DFT results

1. rhombohedral SiO2 (silica) (No. 148): HSE06 optical permittivity ε_opt 1.91, real part of the refractive index 1.38, optical birefringence 0.010, normal-incidence reflectance below the band gap 0.026, electronic polarisability 2.97 Å³ per formula unit; vs expt.: SiO2 (amorphous): electronic permittivity = 2.098 (extrapolated from visible refractive index, refractive index dispersion); SiO2 (quartz (amethyst), P3121): size of the birefringence = 0.009 (single crystal); SiO2 (tridymite): refractive index = 1.47 (at 589 nm)
2. Ba2HfSe2S2 (I4/mmm): r2SCAN+rVV10 (remark: without LO-TO splitting) highest optical phonon frequency at Γ 355 cm-1